First-principles data

B3LYP predicts that HfSnSSe3 [P3m1] (at 3 GPa) has a calculated direct band gap of 2.291 eV.